First-principles data

bare monoclinic HfO2(-111), F atom (bonded to Xe) of intact adsorbed XeF2, coverage 0.76 per nm² / r²SCAN on r²SCAN+rVV10 geometries (remark: at best metastable, as a reacted form is lower; less sure, as electrons probably drifted into a level that the hole pulls down) / Bader charge of F with the core hole (hole charge included): 0.04 e / number of electrons gained by the adsorbate on core-hole formation from Bader analysis, which overestimates the charge transfer: 0.55